Simulation summary

formula	case	theory	remark	quadrupole coupling C_Q of ⁷¹Ga [MHz]	field-gradient asymmetry η
amorphous InGaZnO4	Ga atom (bonded to 5 O; 3.96 Å from the defect) at an O vacancy (charge 0; the missing O was bonded to 1 In and 3 Zn; nearest metals Zn at 1.6 Å, In at 1.7 Å, Zn at 1.8 Å, Zn at 2.8 Å and Zn at 3.3 Å)	DFT-r2SCAN	such values missed their lab check; a learned potential made the glass; includes a lasting rearrangement of the glass	3.6	0.69